Computed values

Q: What does HSE06 give for Ca1 F8 Hg3 (space group Pm-3m)?
A: The theoretical band gap is 3.71 eV.

Task: estimate the r²SCAN result for Co6 Pd1 Ti5 (space group Cmmm).
Answer: theoretical band gap 0.00 eV

Task: estimate the HSE06 result for BaSe2 (space group I4/mmm).
Answer: theoretical band gap 1.98 eV

Q: What does HSE06 give for Co1 O6 V2 (space group Amm2)?
A: The theoretical band gap is 2.60 eV.